DFT results

compound & space group & theory & remark & result \\
\hline
C9H20Cl2N2O5Pt & P-1 & r²SCAN+rVV10 & - & theoretical smallest direct band-gap energy E_g,dir 2.82 eV; theoretical SOC-corrected band gap 2.79 eV \\
CaAgTeBr & R-3m & r²SCAN+rVV10 & - & theoretical smallest direct band-gap energy E_g,dir 2.20 eV; theoretical SOC-corrected band gap 1.98 eV \\
Na2TmSbTe4 & P2/m & hybrid DFT (HSE06) & 4f levels left out & theoretical smallest direct band-gap energy E_g,dir 1.68 eV; theoretical SOC-corrected band gap 1.33 eV; theoretical minimum vertical band gap in the presence of SOC 1.50 eV \\
C7H12O4 & C2 & hybrid DFT (HSE06) & - & theoretical smallest direct band-gap energy E_g,dir 5.91 eV; theoretical SOC-corrected band gap 5.87 eV \\